Simulation summary

half-Heusler LiCaP (F-43m) / DFT-r2SCAN / effective mass of electrons: 0.63 m₀
cesium sodium zinc phosphide CsNaZn2P2 (P-3m1, #164) / DFT-PBEsol / effective mass of electrons: 0.41 m₀